Simulation summary

crystal, case, theory, remark, "ε(+2/+1) − E_VBM, 4H-SiC [eV]", "ε(+1/0) − E_VBM, 4H-SiC [eV]"
O vacancy close to the interface between SiO2 and 4H-SiC(1-100), "1.2 Å into the amorphous SiO2 from interface 2, at a site bonded to 2 Si", HISS, one site in one model; a metastable level in HSE06; the same calculation in HSE06 missed its lab check, 0.50, 0.33